DFT results

With r2SCAN+rVV10, we obtain for K₂USb₂S₆ [C2/m] a K 3p orbital occupancy per atom of 6.0, an occupied K 3p band center relative to the valence band maximum of -14.12 eV, a U 6d orbital occupancy per atom of 2.4, a U 5f orbital occupancy per atom of 2.9, an occupied U 5f band center relative to the valence band maximum of -0.69 eV and a Sb 5s orbital occupancy per atom of 1.9.

Calculations on C₁₃H₁₃F₃N₂O₂ [P1̄] with r2SCAN+rVV10 yield a N 2p orbital occupancy per atom of 3.5, an occupied N 2p band center relative to the valence band maximum of -5.80 eV, a F 2p orbital occupancy per atom of 5.1 and an occupied F 2p band center relative to the valence band maximum of -6.51 eV.

Calculations on Ca₂Ni₆AlSi [R3̄] with r²SCAN yield a Ni 3d orbital occupancy per atom of 9.0, an occupied Ni 3d band centre relative to E_F of -1.99 eV, an Al 3p orbital occupancy per atom of 2.7, an occupied Al 3p band centre relative to E_F of -2.98 eV, a Si 3p orbital occupancy per atom of 3.4 and an occupied Si 3p band centre relative to E_F of -3.83 eV.

With r²SCAN, we obtain for Rb₂Tl₂PdO₆ [C2/m] a Pd 4d orbital occupancy per atom of 7.9, an occupied Pd 4d band center relative to the valence band maximum of -3.39 eV, an O 2p orbital occupancy per atom of 4.9 and an occupied O 2p band center relative to the valence band maximum of -2.14 eV.